Computed values

Compound  Case  Theory  Remark  Zr 3d5/2 CLS relative to the substrate component [eV]
ZrO2(-111) (monoclinic, hydroxylated, bridging OH at 4.5 nm⁻²)  surface Zr atom (bonded to 6 O, and to O of the adsorbate; 1.3 Å below the adsorbate-free surface's top heavy atom) beside intact adsorbed MeSO3H, surface coverage 0.75 nm⁻²  PBEsol ΔSCF on r2SCAN+rVV10 geometries  its lab check passed, but had no case like this; at best metastable, as a reacted form is lower; a bond of the surface opens; less sure for a transition metal in a compound  0.36